With PBEsol, we obtain for C2CdN2S2 (#15) (on the lattice of CaC2N2S2) (remark: doubtful) a directionally averaged hole effective mass (harmonic mean) of 1.242 m0.